Calculated properties

Calculations on monoclinic Y2CuP2O [C2/m] (at a temperature of 600 K) with r²SCAN yield an a-axis lattice thermal conductivity of a single 100 nm grain of 1.2 W/(m K), a grain-interior phonon thermal conductivity parallel to b at 100 nm grain size of 1.8 W/(m K) and an intragranular κ_lat along the c axis (grain size 100 nm) of 1.2 W/(m K).

With r2SCAN+U, we obtain for CaVF4 [C2/c] (at 300 K) an a-axis lattice thermal conductivity of a single 100 nm grain of 2.6 W/(m K), a grain-interior phonon thermal conductivity parallel to b at 100 nm grain size of 2.5 W/(m K) and an intragranular κ_lat along the c axis (grain size 100 nm) of 2.5 W/(m K).

Calculations on CaYBiSe4 [P2/m] (at 600 K) with r2SCAN+rVV10 yield an a-axis lattice thermal conductivity of a single 100 nm grain of 1.3 W/(m K), a grain-interior phonon thermal conductivity parallel to b at 100 nm grain size of 1.8 W/(m K) and an intragranular κ_lat along the c axis (grain size 100 nm) of 1.0 W/(m K).

Calculations on hexagonal SrGaSbO [P63mc] (at a temperature of 600 K) with r²SCAN yield an a-axis lattice thermal conductivity of a single 100 nm grain of 2.9 W/(m K), a grain-interior phonon thermal conductivity parallel to b at 100 nm grain size of 2.9 W/(m K) and an intragranular κ_lat along the c axis (grain size 100 nm) of 1.2 W/(m K).